Calculated properties

Within DD-r2SCANH with spin-orbit coupling, ZnH2 in I-42d is found to have a computed energy gap of 5.62 eV.
Ga3AsS3 in Pc was studied in HSE, where its computed energy gap equals 2.72 eV.